{"compound": "Y-doped, O-deficient anatase TiO2 (2 Y_Ti + 1 V_O in 8 f.u.)", "system": "space group P1, fully optimized lattice, most stable atomic arrangement found, axes referred to ideal anatase with a ≤ b", "method": "r²SCAN+rVV10", "remark": "not checked against measurements; the anatase cell is probably only metastable; the anatase cell is partly reconstructed; an anion lies between two sites, so this means little; includes local shifts around the defects", "average polar shift of Ti in the a direction [Å]": 0.047, "average polar shift of Ti in the b direction [Å]": 0.003, "avg. Ti polar shift ∥ c [Å]": 0.054, "P_ionic from formal oxidation states [μC/cm2]": 12.3}
{"compound": "anatase TiO2 with 1 Bi for Ti and 1 Ta for Ti in 8 formula units", "system": "lowest arrangement found, stress-free, space group P1, the ideal anatase cell's axes a ≤ b", "method": "PBEsol", "remark": "not checked against measurements; includes local shifts around the defects", "average polar shift of Ti in the a direction [Å]": 0.008, "average polar shift of Ti in the b direction [Å]": 0.023, "avg. Ti polar shift ∥ c [Å]": 0.069}
{"compound": "perovskite-type SrTiO3 in which barium replaces 3 of the strontium atoms in 4 formula units", "system": "lowest arrangement found, (110) film at 0% biaxial strain, space group Pm, pseudocubic axes a ≤ b", "method": "r²SCAN+rVV10", "remark": "not checked against measurements; for one orientation of the dopants; omits the quantum motion that keeps real SrTiO3 non-polar; includes local shifts around the defects", "average polar shift of Ti in the a direction [Å]": 0.094, "average polar shift of Ti in the b direction [Å]": 0.094, "avg. Ti polar shift ∥ c [Å]": 0.092}
{"compound": "Ca3Ti2O7 (Ruddlesden-Popper)", "system": "(001) film at 0% biaxial strain, space group Cmc21, the ideal Ruddlesden-Popper cell's axes a ≤ b", "method": "PBEsol", "remark": "not checked against measurements", "average polar shift of Ti in the a direction [Å]": 0.049, "average polar shift of Ti in the b direction [Å]": 0.049, "avg. Ti polar shift ∥ c [Å]": 0.000}
{"compound": "anatase-phase TiO2 in which 2 Sc and 1 W replace Ti atoms in a cell of 16 formula units", "system": "space group C2, fully optimized lattice, most stable atomic arrangement found, axes referred to ideal anatase with a ≤ b", "method": "PBEsol", "remark": "not checked against measurements; functionals give different space groups; includes local shifts around the defects", "average polar shift of Ti in the a direction [Å]": 0.003, "average polar shift of Ti in the b direction [Å]": 0.003, "avg. Ti polar shift ∥ c [Å]": 0.000, "P_ionic from formal oxidation states [μC/cm2]": 0.7}
{"compound": "rutile-type TiO2 with 2 substitutional Al on the Ti sublattice and 1 vacancy on the O sublattice per 8-formula-unit cell", "system": "(001) film, biaxial strain ε = 0%, minimum-energy configuration among those sampled, Cm space group, ideal rutile coordinates with a ≤ b", "method": "r²SCAN+rVV10", "remark": "not checked against measurements; undoped rutile TiO2 comes out much too soft; includes local shifts around the defects", "average polar shift of Ti in the a direction [Å]": 0.038, "average polar shift of Ti in the b direction [Å]": 0.038, "avg. Ti polar shift ∥ c [Å]": 0.042, "P_ionic from formal oxidation states [μC/cm2]": 12.4}
{"compound": "perovskite CaTiO3 with 1 Ga for Ti and 1 interstitial H in 8 formula units", "system": "lowest arrangement found, stress-free, space group P1, pseudocubic axes a ≤ b ≤ c", "method": "LDA", "remark": "not checked against measurements; includes local shifts around the defects", "average polar shift of Ti in the a direction [Å]": 0.015, "average polar shift of Ti in the b direction [Å]": 0.019, "avg. Ti polar shift ∥ c [Å]": 0.033}
{"compound": "(In, Ta) co-doped rutile TiO2 with 2 In and 2 Ta on Ti sites in 8 formula units", "system": "lowest arrangement found, stress-free, space group Ima2, the ideal rutile cell's axes a ≤ b", "method": "PBEsol", "remark": "not checked against measurements; undoped rutile TiO2 comes out much too soft; includes local shifts around the defects", "average polar shift of Ti in the a direction [Å]": 0.000, "average polar shift of Ti in the b direction [Å]": 0.000, "avg. Ti polar shift ∥ c [Å]": 0.055, "P_ionic from formal oxidation states [μC/cm2]": 8.7}